Calculated properties

[DFT (r2SCAN)] K2CuNiF6 (#99): magnetic moment per atom = 0.00 μB per atom
[r²SCAN+D3(BJ)] HfSnSSe3 (P3m1), +2% biaxial strain in the (0001) plane, other dimensions held: mean distance to the closest neighbouring atom = 2.665 angstrom, d_min(Hf–first shell) = 2.678 angstrom, maximum distance from Hf to its first-shell neighbors = 2.681 angstrom